t-Hf0.5Zr0.5O2 (100) slab in vacuum (P42/nmc, 8 cation layers), indexed with a = 3.6 Å, b = 3.6 Å, c = 5.2 Å, alternating Hf/Zr planes, (2×1) surface cell, unpassivated by r2SCAN+rVV10 (remark: not checked against measurements; it may have no barrier to the lower form; only metastable) -> surface energy per unit area (mean of both faces) 1.96 J m-2, ΔE_tot w.r.t. the bulk P21/c phase 661.7 meV per cation, excess energy over the most stable geometry identified for the same slab 103 meV per cation, absolute value of the vacuum-level discontinuity across the film 1.50 eV
solid HfSn(OtBu)6, molecules packed in space group P3, Z(primitive) = 3 by rev-vdW-DF2 (remark: this method missed its lab check on differences between like compounds; this functional's sublimation energies depend on the pseudopotentials) -> electronic sublimation energy (no vibrational corrections) 138.7 kJ/mol, subl. enthalpy (298 K, ΔE_static − 2RT approximation) 133.8 kJ/mol, cohesive energy of the crystal relative to unrelaxed molecules 146.4 kJ/mol, molecular relaxation energy (gas-phase minimum minus isolated molecule at its crystal geometry) -7.7 kJ/mol
F_O defect in a-In-Ga-Zn-O with a cation ratio of In:Ga:Zn = 3:1:1, O position with first-shell Zn at 2.00, 2.06 Å and In at 2.12, 2.21 Å in the undefected host, EF at the CB minimum, (1/2)F2 and (1/2)O2 as energy references by HISS (remark: a learned potential made the glass; not checked against measurements; one site in one model; in a larger cell the conduction band may take its electrons) -> energy of formation for charge state -1 0.72 eV
Ni(CH3N(CH3)CH2CHN(CH3)CH3) adsorbed on Ni/Si-terminated NiSi(010) (axes b < a < c) by r2SCAN+rVV10//rev-vdW-DF2 (remark: the same calculation in rev-vdW-DF2 missed its lab check) -> ΔE_form (ref. Ni(s), CH4(g), NH3(g), H2(g)) 4.29 eV
an extra Mg atom in amorphous Ti42C17N41, relaxed from the largest voids, mean over sites by PBEsol on r2SCAN geometries (remark: not checked against measurements; a learned potential made the glass) -> solution energy with bulk magnesium as the reference state -1.02 eV
amorphous In-Ga-Zn oxide (In:Ga:Zn = 4:1:1), O atom (bonded to 3 In and 1 Zn; 3.33 Å from the defect) at an O vacancy holding one H (charge -1; as H on metal; the missing O was bonded to 2 In and 1 Ga; nearest metals In at 1.7 Å, In at 1.8 Å, In at 2.1 Å, In at 3.0 Å and In at 3.6 Å) by LAK on r2SCAN geometries (remark: such values missed their lab check; a learned potential made the glass; it may ionize in a larger cell; metals trap two of the electrons, and in HSE06 such forms are almost never as stable as charge +1) -> NQCC C_Q for ¹⁷O 2.75 MHz
polar Pca2₁ phase of ZrO2 with 3.12 cat.% Sc and 3.12 cat.% Ta, fully relaxed, single Zr30ScTaO64 SQS by r2SCAN+rVV10 -> density 6.128 g/cc, effective polar optical phonon frequency 307 cm⁻¹
corundum (aluminum(III) oxide), rhenium substituting for aluminum, charge state +1, 3 unpaired electrons, free-carrier scattering neglected, defect concentration 1 × 10²⁰ cm⁻³, directionally averaged by r2SCAN + T-matrix and Boltzmann transport (remark: this method missed its lab check on dopants that give free carriers; leaves out scattering by the defect's spin or reorientation; may not be converged in the phonon mesh) -> phonon thermal conductivity at room temperature with the defect's mass mismatch but unchanged force constants 27.9 W/mK
gas-phase dissociative ionization e⁻ + SiMe3(iBu) → SiMe2(iBu) + CH3⁺ + 2 e⁻ by B2GP-PLYP-D3(BJ)//ωB97X-D3(BJ) (remark: not checked against measurements) -> Eth (thermochemical, 0 K) 13.59 eV
gaseous Fe(PF3)3⁻, quartet, anion of: tris(trifluorophosphine)iron by r2SCAN-D4//ωB97X-D3(BJ) (remark: a ground state's spin is unsure) -> electronic energy of the S = 1/2 state relative to the S = 3/2 state 0.05 eV
NH2/H-terminated AlN(10-10) (one NH2 on each surface Al, one H on each surface N), band of the rock of CH2 bonded to C and N (mixed with the rock of CH3 bonded to C; the lower in wavenumber of 2 such; one mode per cell) at the reacting site after the step N-H* + Hf(NEtMe)4 → N-Hf(NEtMe)3* + HNEtMe, cell area 0.9 nm² by DFT (PBEsol) (remark: not checked against measurements; the product may have lower forms) -> surface-normal component of the infrared intensity per cell 5.6 km/mol
added Mo atom in a-Ta2O5, charge +3 e, most stable site in each amorphous cell, cell-averaged by DFT (r2SCAN) (remark: a learned potential made the glass) -> q_Bader(Mo) 1.99 e, total magnetic moment 3 μB
otherwise H-covered Si(001)-2×1, with one C atom in the nearest like top site that isn't bonded to the site, reaction Si2H6(g) → SiH3* + SiH3* (dissociative adsorption) at the two atoms of one dimer (bare Si and bare Si), 2.36 nm² cell by transition-state theory on HSE06-D3(BJ)//r2SCAN+rVV10 with a CCSD(T) cluster correction (remark: r2SCAN+rVV10 missed its lab check on barriers) -> log10 of the reaction rate per free site in s⁻¹ from the gas at 1 Torr and 400 °C 0.2, log10 of the reaction rate per free site in s⁻¹ from the gas at 1 Torr and 600 °C 0.6, log10 of the reaction rate per free site in s⁻¹ from the gas at 1 Torr and 800 °C 0.8, log10 of the reaction rate per free site in s⁻¹ from the gas at 1 Torr and 1000 °C 1.1, log10 of the surface reaction rate constant in s⁻¹, starting from the adsorbed state, at 400 °C 8.8, log10 of the surface reaction rate constant in s⁻¹, starting from the adsorbed state, at 600 °C 9.6
the Σ3 (111)[1-10] symmetric tilt grain boundary in CsCl-type RhAl by r2SCAN + Landauer transport (remark: this method missed its lab check on pure metals' clean boundaries; may not be converged) -> RA 1.15 fΩ m², ⟨R⟩, average electron reflection probability 32.5 %, Landauer conductance per unit area 0.2837 ×10¹⁵ S/m²
transition state of the gas-phase ligand exchange Ru(EtCp)2 + AlH3 → RuH(EtCp) + AlH2(EtCp), step 1 of 2 along the singlet reaction coordinate by ωB97X-D3(BJ) -> Al–C distance (bond formed in the reaction) 2.22 Å, Mayer bond order of the Al–C bond formed in the reaction 0.48
reaction of [Pb(H2O)6]²⁺ with C6H4N3⁻ in water to give [Pb(C6H4N3)(H2O)5]⁺ and H2O, ligand, in any protonation state: benzotriazole by PBE0-D3(BJ)/SMD//B3LYP-D4 with no outer waters (remark: the same calculation in ωB97M-V/SMD missed its lab check; the method's mean absolute error on like measurements is 8.8 log units) -> base-10 logarithm of the binding constant K at 25 °C 6.3
fluorite-type cobalt disilicide (Fm-3m, #225), indium substituting for cobalt by DFT (r2SCAN) (remark: not checked against measurements) -> diagonal component of the isotropic elastic dipole tensor, P11 = P22 = P33 (positive for lattice expansion) 23.1 eV
GaCl3 adsorbate on NH2/NH-terminated β-Si3N4(0001) (6.0 NH2 nm⁻², 6.0 NH nm⁻²), molecular adsorption, coverage 0.67 nm⁻² by r2SCAN+rVV10 -> net atoms-in-molecules (Bader) charge on the adsorbate -0.21 e, change in vacuum level on adsorption 1.41 eV
polar Pca2₁ HfO2 containing Ba on 3.12% of cation sites together with compensating O-site vacancies on 1.56% of O sites, (001) film, 0% biaxial strain, Hf31BaO63 SQS cell, homogeneous polarization switching via Pbcm with O crossing the cation planes by DFT (r2SCAN) (remark: the same calculation in r2SCAN+rVV10 missed its lab check; real films switch at far lower fields) -> intrinsic coercive field from max. dE/dP along the path, forward switching 20.6 MV/cm, Ec,int from the path's maximum slope, backward direction 19.1 MV/cm
A-type lanthanum sesquioxide, gadolinium substituting for lanthanum, growth conditions chosen to minimise the dopant's formation energy, chemical potentials of -0.19 eV (Gd) and 0 eV (La) referenced to the elements by r2SCAN with HSE06 band edges (remark: the guest's 4f shell is frozen; not checked against measurements) -> energy of formation for net charge +2 with the electron chemical potential at the VBM -1.35 eV, energy of formation for net charge 0 with the electron chemical potential at the VBM 0.20 eV, formation energy for EF in the middle of the band gap 0.20 eV
amorphous In-Ga oxide (In:Ga = 3:1), O atom (bonded to 2 In and 1 Ga; 3.47 Å from the defect) at an O vacancy (charge +2; the missing O was bonded to 2 In and 1 Ga; nearest metals In at 2.5 Å, In at 2.6 Å, Ga at 2.9 Å, Ga at 3.1 Å and In at 3.5 Å) by DFT (r2SCAN) (remark: not checked against measurements; a learned potential made the glass; without the cell's charged background, about 0.2 eV higher per unit of positive charge; with the core hole its sign may differ) -> initial-state O 1s core-level shift (CLS) from the mean O binding energy in the defect-free film 0.24 eV, initial-state O 1s core-level shift (CLS) from the same atom's binding energy in the pristine structure 0.04 eV
aqueous species SbOF(OH)4²⁻, six-coordinate octahedral, total spin 0 by B3LYP-D4/C-PCM with no outer waters -> d(Sb–F) 2.052 Å, Sb–oxo bond length 1.908 Å, shortest antimony–hydroxide bond length 2.026 Å, maximum Sb–OH bond distance 2.051 Å
parallel-stacked PtSe2 (top)/GaSe (bottom) bilayer in the AbbA CaB configuration, stacking listed bottom to top, anions in uppercase, layers strained to a common in-plane lattice constant by HSE06-D3(BJ) on r2SCAN+rVV10 geometries (remark: not checked against measurements) -> electrostatic potential difference (vacuum above minus vacuum below) -75.9 mV
the gas-phase dissociative ionization e⁻ + Mo(SiMe3)F5 → MoF5 + SiMe3⁺ + 2 e⁻ by PBE0-D3(BJ)//ωB97X-D3(BJ) (remark: not checked against measurements; the neutral has a lower form) -> Eth (thermochemical, 0 K) 7.64 eV